First-principles data

Task: estimate the r2SCAN result for intermetallic Zr2Au3Al5 in Cmc2_1, #36.
Answer: mean Bader basin volume (Zr) 15.6 Å³, mean Bader basin volume (Au) 33.0 Å³ and mean Bader basin volume (Al) 9.2 Å³

Task: estimate the r2SCAN result for intermetallic MnRhPt3 in Cmcm, #63.
Answer: mean Bader basin volume (Mn) 9.6 Å³, mean Bader basin volume (Rh) 14.5 Å³ and mean Bader basin volume (Pt) 16.5 Å³

Task: estimate the r2SCAN+rVV10 result for Tl10Hg3Cl16 in I4/m.
Answer: mean Bader basin volume (Tl) 28.8 Å³, mean Bader basin volume (Hg) 22.1 Å³ and mean Bader basin volume (Cl) 28.9 Å³

Q: What does r2SCAN give for intermetallic Sr3In8Sn3 in Immm, #71?
A: The mean Bader basin volume (Sr) is 21.7 Å³, the mean Bader basin volume (In) is 30.5 Å³ and the mean Bader basin volume (Sn) is 32.3 Å³.

Task: estimate the r2SCAN result for the manganese zinc carbide Mn3ZnC in Pm-3m, #221.
Answer: mean Bader basin volume (Mn) 11.7 Å³, mean Bader basin volume (Zn) 16.8 Å³ and mean Bader basin volume (C) 10.6 Å³

Q: What does r2SCAN give for Bi3AsO7 in P-1?
A: The mean Bader basin volume (Bi) is 19.1 Å³, the mean Bader basin volume (As) is 6.2 Å³ and the mean Bader basin volume (O) is 13.3 Å³.

Q: What does r2SCAN+rVV10 give for KCsAs2P in Fmmm, #69?
A: The mean Bader basin volume (Cs) is 41.0 Å³, the mean Bader basin volume (K) is 21.9 Å³, the mean Bader basin volume (As) is 35.9 Å³ and the mean Bader basin volume (P) is 33.3 Å³.

Q: What does r2SCAN give for Rh4AgZnGa2 in P4/mmm?
A: The mean Bader basin volume (Rh) is 16.1 Å³, the mean Bader basin volume (Ag) is 14.1 Å³, the mean Bader basin volume (Zn) is 10.3 Å³ and the mean Bader basin volume (Ga) is 11.4 Å³.

Q: What does r2SCAN+rVV10 give for the cesium lutetium arsenide Cs3LuAs2 in Ibam, #72?
A: The mean Bader basin volume (Cs) is 41.6 Å³, the mean Bader basin volume (Lu) is 17.9 Å³ and the mean Bader basin volume (As) is 49.5 Å³.

Task: estimate the r2SCAN result for the calcium platinum boride Ca2PtB10 in Pbam, #55.
Answer: mean Bader basin volume (Ca) 12.4 Å³, mean Bader basin volume (Pt) 19.6 Å³ and mean Bader basin volume (B) 9.3 Å³

Task: estimate the r2SCAN+rVV10 result for Y2N in P-3m1.
Answer: mean Bader basin volume (Y) 22.0 Å³ and mean Bader basin volume (N) 16.5 Å³

Task: estimate the r2SCAN+U result for NdCu3Ru4O12 in Im-3.
Answer: mean Bader basin volume (Nd) 14.6 Å³, mean Bader basin volume (Cu) 9.9 Å³, mean Bader basin volume (Ru) 10.6 Å³ and mean Bader basin volume (O) 10.2 Å³